Simulation summary

| compound | case | theory | remark | result |
|---|---|---|---|---|
| MgZnO2 (Pmc21) with Al replacing 12.5% of the Zn atoms, i.e. 2.6×10²¹ Al atoms per cm³ | ordered alloy, periodic array of neutral dopants, at the undoped r2SCAN lattice, no spin-orbit coupling | LAK on r2SCAN geometries | the same calculation in HSE06 missed its lab check | calculated ΔEg (undoped host, same electron density, jellium background) -0.029 eV; blue shift of the absorption edge of the undoped host at the same electron concentration in jellium 1.556 eV; optical effective mass m*_opt of the dopant-free host with as many extra electrons and a uniform neutralizing background 0.595 m₀; unscreened plasma energy Ep of the undoped host with an equal conduction-electron density on a uniform positive background 2.48 eV |
| adsorbate-free Mo(110) | band of the C-C stretch of CH3 bonded to C (one mode per cell) at the reacting site before the step Et* → CH2=CH2* + H* (earlier: Et is adsorbed alone), 1.1 nm² cell | r2SCAN+rVV10 | - | avg. bond length (stretching bonds) 1.517 angstrom; bond-projected interatomic force constant in Cartesian coordinates 16.9 eV/Å² |